{"formula": "MnSbS₂Br(010) slab", "sg": "C2/m", "case": "5.7 Å film", "xc": "DFT-PBE", "max. atomic spin moment m_s [Bohr magnetons]": 4.628}
{"formula": "Ir4Cd", "sg": "R-3m", "xc": "DFT-PBEsol", "calculated energy gap [eV]": 0.00}
{"formula": "WMoS₃Se", "sg": "Cm", "case": "isolated sheet, 1 layer", "xc": "PBE+D3(BJ)", "remark": "doubtful", "electron affinity [eV]": 4.18}
{"formula": "Cs₂PbGeBr₆", "sg": "I4/m", "xc": "WC", "calculated energy gap [eV]": 1.17}
{"formula": "InGaAs₂(010) slab", "sg": "Cm", "case": "8.3 Å film", "xc": "r2SCAN+D3(BJ)", "VBM depth below vacuum [eV]": 5.17}
{"formula": "Al₃Ag(111) slab", "sg": "Pm-3m", "case": "9.4 Å film", "xc": "DFT-PBE", "E_vac − E_F [eV]": 4.08}
{"formula": "ZrNbCN", "sg": "P4/mmm", "case": "vanadium dopant on a Zr site, 25% V", "xc": "DFT-PBEsol", "remark": "doubtful", "net μ_spin per cell [Bohr magnetons]": 0.010, "max. atomic spin moment m_s [Bohr magnetons]": 0.008}
{"formula": "HfZr₂CrN₄", "sg": "R3m", "case": "Ni_Cr, 1 in 4", "xc": "DFT-PBE", "unit-cell parameter a [Å]": 3.208, "lattice parameter c [Å]": 30.48, "average distance from the impurity site to the 6 nearest atoms [Å]": 2.307, "change in average atomic volume [%]": 1.439}
{"formula": "InS", "sg": "C2/m", "case": "isolated sheet, 1 layer", "experimental value": "bulk InS (β, orthorhombic): smallest direct gap 2.58 eV", "xc": "HSE06@PBE", "calculated E_g^dir [eV]": 3.002}
{"formula": "C₃Si₅(11-20) slab", "sg": "R3m", "case": "6.4 Å film", "xc": "DFT-PBE", "surface energy γ [J/m^2]": 1.44}
{"formula": "In₂AlP₂As(11-20) slab", "sg": "P3m1", "case": "8.3 Å film", "xc": "DFT-PBE", "surface energy γ [J/m^2]": 0.60}
{"formula": "Mg₂ZnCl₆", "sg": "C2/m", "case": "isolated sheet, 1 layer", "xc": "HSE06@PBE", "calculated energy gap [eV]": 6.33}